Calculated properties

DFT-LDA predicts that BaSr2Zn4 (#71) has a calculated E_g of 0.0 eV.